DFT results

amorphous mixed oxide of indium, gallium and zinc in the atomic proportions 2:1:1, O atom (bonded to 3 In at 2.09 to 2.12 Å), defect-free, quenched sample 3
functional: r2SCAN with semicore states
remark: such values missed their lab check; a learned potential made the glass
quadrupole coupling C_Q of ¹⁷O: 4.53 MHz

amorphous SiO2 of ordinary density, built by bond switching, one H2O molecule, at one cell's lowest site, centred 2.62 Å from the nearest atom of the undisturbed glass, closest contact H to O 2.00 Å, at rest
functional: r2SCAN+rVV10
remark: the glass is a bond-switching model
Bader charge of the molecule: -0.02 e
longest bond length in the molecule: 0.970 Å
largest displacement of an atom of the glass: 0.22 Å
strain energy of the glass: 0.09 eV

pristine Ru(0001), HfCl4 adsorbed on a full inhibitor layer of diethyl sulfide (bound by Et2S → C2H5S* + C2H5*; 2.5 per nm²), less one molecule per cell,, 1.57 nm² cell
functional: rev-vdW-DF2//r2SCAN+rVV10
remark: not checked against measurements
molecular adsorption energy (negative if bound): -2.44 eV

Si0.5Ge0.5(100)-(2×1), with one H on each dimer atom, after replacing 6.5 H per nm² by Cl, 1.23 nm² cell
functional: r2SCAN+rVV10
remark: one random arrangement of the alloy
mean Bader charge before the modification (surface Ge bonded to 1 Cl of the added atoms): 0.14 e
mean Bader charge after the modification (surface Ge bonded to 1 Cl of the added atoms): 0.35 e
mean length of the intact back bonds to Ge, Si before the modification (surface Ge bonded to 1 Cl of the added atoms): 2.431 Å
mean length of the intact back bonds to Ge, Si after the modification (surface Ge bonded to 1 Cl of the added atoms): 2.439 Å

SiCl3* → SiCl2* + Cl* on the Si-terminated tetragonal WSi2(112) surface
functional: rev-vdW-DF2
remark: not checked against measurements
reaction energy (each species adsorbed separately): -0.40 eV

bare amorphous InGaZnO4, Al atom (bonded to 3 C, and to O of the surface) of intact adsorbed AlMe3, coverage 0.86 per nm²
functional: PBEsol ΔSCF on r2SCAN+rVV10 geometries
remark: its lab check passed, but had no case like this; one small patch, and a learned potential made the glass; its calibration, in a metal, may not carry over; at best metastable, as a reacted form is lower
core-level Al 2p3/2 binding energy (from the vacuum level of the adsorbate-free surface, calibrated to one measured line): 78.67 eV

free-standing Hf0.5Zr0.5O2 slab (parent phase: antipolar orthorhombic Pbca, orientation: (210), cation layers: 8), indexed on a 10.0 × 5.2 × 5.1 Å cell, Hf and Zr in alternate planes, bare
functional: one-shot HSE06 on r2SCAN+rVV10 orbitals and geometries
remark: this method missed its lab check; the k-mesh can miss a band edge
ionisation energy (from the bulk band edge, face with the higher vacuum level): 7.12 eV
ionisation energy (from the bulk band edge, face with the lower vacuum level): 7.02 eV

Al/Ti-terminated D022 Al3Ti(001) with a flat, clean surface, primitive surface cell
functional: PBEsol + Boltzmann transport
remark: the same calculation in r2SCAN missed its lab check on pure metals
diffuseness 1 - p of electron scattering (share of drift momentum lost, 0 if specular): 0.122
added resistivity times thickness per surface of a thick film: 2.98 μΩ cm nm
diffuseness 1 - p of electron scattering (share of drift momentum lost, 0 if specular) (before relaxation): 0.099
added resistivity times thickness per surface of a thick film (if it were fully diffuse): 24.36 μΩ cm nm

AlBr3_ad → AlBr2_ad + Br_ad on Al-terminated γ-TiAl (110)
functional: optB88-vdW//rev-vdW-DF2
remark: this method puts whole depositions too far uphill
reaction energy (each species adsorbed separately): 0.03 eV

gas-phase dissociative electron attachment e⁻ + ZrEtCl → ZrCl⁻ + C2H5
functional: ωB97M-V//ωB97X-D3(BJ)
remark: not checked against measurements; a ground state's spin is unsure
thermochemical threshold energy at 0 K: 1.83 eV

the transition state of the gas-phase reaction CoCp(CO) + HOSiH2OSiH2OH → CoH(OSiH2OSiH2OH)Cp(CO), singlet path; second reactant: a molecular model of a pair of neighbouring silanols; surface modeled: silica
functional: ωB97X-D3(BJ)
magnitude of the imaginary frequency: 1201 cm-1
total Hirshfeld charge on the first reactant's atoms: 0.21 e

the gas-phase dissociative electron attachment e⁻ + OsOCl4 → OsOCl3⁻ + Cl
functional: B2GP-PLYP-D3(BJ)//ωB97X-D3(BJ)
remark: not checked against measurements
thermochemical threshold energy at 0 K: -0.65 eV

amorphous mixed oxide of indium, gallium and zinc in the atomic proportions 3:2:1, In atom (neighbours O at 2.16, 2.18, 2.19 and 2.25 Å; H at 1.78 Å; nearest metal Ga at 2.93 Å; 1.78 Å from the defect) at an O vacancy holding two H (charge 0; as two H on metals; the missing O was bonded to 2 In and 1 Zn; nearest metals In at 2.0 Å, Zn at 2.3 Å, In at 2.4 Å, Ga at 2.8 Å and Ga at 3.4 Å)
functional: HSE06 ΔSCF on r2SCAN geometries
remark: not checked against measurements; a learned potential made the glass
core-level In 3d binding-energy shift (relative to its element's mean in the defect-free film): 0.66 eV

amorphous mixed oxide of indium, gallium and zinc in the atomic proportions 3:1:1, O atom (bonded to 1 In and 3 Zn; 3.08 Å from the defect) at interstitial H (charge +1; as a hydroxyl; nearest metals Zn at 2.4 Å, Zn at 2.4 Å, In at 2.6 Å, Zn at 2.8 Å and Zn at 2.9 Å)
functional: HSE06 on r2SCAN geometries
remark: such values missed their lab check; a learned potential made the glass
quadrupole coupling C_Q of ¹⁷O: 2.02 MHz

the gas-phase dissociation BH⁺ → B⁺ + H
functional: ωB97M-V//ωB97X-D3(BJ)
remark: not checked against measurements
dissociation energy at 0 K: 2.05 eV

non-crystalline TiO2 with 4.1 surface OH groups per square nanometer, bis(ethylcyclopentadienyl)ruthenium adsorbed on a full inhibitor layer of acetylacetone (enol) (bound by Hacac + OH* → C5H7O2* + H2O; 2.0 per nm²), less one molecule per cell,, 1.46 nm² cell, gas at 10 Pa
functional: transition-state theory on r2SCAN+rVV10
remark: not checked against measurements; one patch of a glass that a learned potential made; with estimated vibrations
log10 of the equilibrium fractional coverage by the intact molecule, ignoring reactions (250 °C): -5.8

gas-phase protolytic ligand exchange between NbCl5 and CH3CH(CH3)OH forming Nb(CH3CH(CH3)O)Cl4 and HCl
functional: ωB97X-D3(BJ)
reaction entropy at 298 K and 1 bar: -14.2 J/(mol K)
zero-point contribution to the reaction enthalpy: -11.1 kJ/mol

gaseous CuCp(SMe2), name: (cyclopentadienyl)(dimethyl sulfide)copper
functional: ωB97M-V//ωB97X-D3(BJ)
remark: not checked against measurements
adiabatic ionization energy: 6.85 eV
adiabatic electron affinity (the anion is in loosely held pieces): 0.08 eV

SiHF3* dissociation to SiF3* + H* on the NiSi(111) surface exposing both Ni and Si
functional: harmonic transition-state theory on RPBE//rev-vdW-DF2
log10 of the forward rate constant in s⁻¹ (200 °C): 5.6
log10 of the forward rate constant in s⁻¹ (300 °C): 6.6
log10 of the forward rate constant in s⁻¹ (400 °C): 7.3
log10 of the backward rate constant in s⁻¹ (300 °C, per site at unit coverages): -1.4
log10 of the reaction probability per collision from the gas (300 °C): -9.6

L12 Ir3Zr
functional: r2SCAN+SOC
remark: not checked against measurements
electron-phonon coupling constant λ: 0.343
transport electron-phonon coupling constant λ_tr: 0.334
logarithmic average phonon energy ω_log: 16.8 meV

bare Co(0001) surface, intact adsorbed MoO2Cl2, coverage 1.19 per nm²
functional: r2SCAN on r2SCAN+rVV10 geometries
remark: partly dissociated, with a bond stretched by over 18%; at best metastable, as a reacted form is lower
work function with the adsorbate: 5.15 eV

SiH4 on clean Si(111)-(2×2) with adatoms and rest atoms, coverage 0.65 per nm², intact
functional: r2SCAN+rVV10
shortest nonbonded distance from adsorbate H to surface Si: 2.92 Å
largest change in Si-H bond length on adsorption: 0.007 Å

*CH3NCH2 → *CH2NCH2 + *H on NiSi2(111) (Si-terminated)
functional: rev-vdW-DF2
C-H distance in the transition state (breaking bond): 1.77 Å
magnitude of the transition state's imaginary frequency (rigid slab): 460 cm-1
net Bader charge on the adsorbate in the transition state: -1.36 e
zero-point correction to the forward barrier: -0.14 eV

transition state of the gas-phase abstraction Ru(EtCp)(dmpd) + CH3 → Ru(cyclo[C(CH2CH2)CHCHCHCH])(dmpd) + CH4, doublet path; dmpd: 2,4-dimethylpentadienyl
functional: ωB97X-D3(BJ)
C-H distance (breaking bond): 1.33 Å
C-H Mayer bond order (breaking bond): 0.52
C-H distance (forming bond): 1.36 Å
C-H Mayer bond order (forming bond): 0.55

V_O defect in the interface region of a-HfO2 on a-In3GaZn2O8, 5.1 Å into the amorphous HfO2 from interface 1, total charge +1, reaction: H in the O vacancy → the vacancy + H on a nearby anion
functional: HISS + transition-state theory with a kT/h prefactor
remark: one path at one site in one model; may include a change elsewhere in the stack; not checked against measurements
log10 of the zero-point-corrected forward rate per second (at 125 °C): -22.7
log10 of the zero-point-corrected forward rate per second (at 400 °C): -7.9

rhodium (Rh) (space group Fm-3m), [010]-oriented step edge on the (100) face, unreconstructed, one layer high, from the vicinal (701) surface with terraces 13.2 Å wide, for the Rh atom with 9 neighbours within 3.20 Å
functional: DFT-PBEsol
outward displacement from the bulk site (normal to the vicinal surface): -0.01 Å
mean change in its bond lengths from the bulk: -0.8 %
centre of its occupied d states (relative to the Fermi level): -2.61 eV

amorphous mixed oxide of indium, gallium and zinc in the atomic proportions 1:1:2, O atom (bonded to 1 In and 3 Zn; 3.41 Å from the defect) at an O vacancy holding two H (charge +2; as one H on metal and a hydroxyl; the missing O was bonded to 1 In, 1 Ga and 2 Zn; nearest metals In at 2.0 Å, Zn at 2.2 Å, Zn at 2.4 Å, Ga at 2.6 Å and Zn at 3.5 Å)
functional: LAK on r2SCAN geometries
remark: such values missed their lab check; a learned potential made the glass; includes a lasting rearrangement of the glass
quadrupole coupling C_Q of ¹⁷O: -2.94 MHz

the reaction CHCHC* → CHC* + CH* on Mo(321)
functional: rev-vdW-DF2
C-C distance in the transition state (breaking bond): 1.87 Å
magnitude of the transition state's imaginary frequency (rigid slab): 386 cm-1
net Bader charge on the adsorbate in the transition state: -2.04 e
zero-point correction to the forward barrier: -0.11 eV

the aqueous cleavage of the Ge-Si bond of Ge(SiH3)(OH)2-SiH3 (a cluster model of SiGe) by water (helped by HF), 3 further explicit waters, etchant at 1 mol/L, direct path with no adduct
functional: B3LYP-D4/C-PCM
remark: this method missed its lab check; ωB97M-V's barriers for Ge and SiGe are far above those from measured etch rates
Gibbs energy rise at 25 °C (between the two points that set ωB97M-V's barrier): 170.2 kJ/mol

wurtzite ZnO with Be on 25% of the cation sites, (0001) film at +2% biaxial strain, one quasi-random Zn36Be12O48 cell
functional: DFT (LDA)
remark: the same calculation in r2SCAN+rVV10 missed its lab check
optical permittivity perpendicular to c: 4.25
optical permittivity along c: 4.30

reactant complex of the gas-phase reaction Hf(N(CH3)2)3Cp + HOSiH2OSiH2OH → Hf(OSiH2OSiH2OH)(N(CH3)2)3 + CpH, singlet; second reactant: a molecular model of a pair of neighbouring silanols; surface modeled: silica
functional: PW6B95-D3(BJ)//ωB97X-D3(BJ)
remark: not checked against measurements
enthalpy at 298 K relative to the separated reactants: -83.2 kJ/mol

SiO2 on Si(001) (model 2), Si dangling bond (backed by three Si, a centre of the Pb family) near the interface, 1.2 Å into the Si from interface 2, total charge 0, reaction: Si-H + H′2 → Si-H′ + HH′
functional: r2SCAN+rVV10
remark: one path at one site in one model; the reactants have a lower arrangement; the same calculation in HSE06 missed its lab check
forward barrier: 2.35 eV
reaction energy (final less initial state): -0.15 eV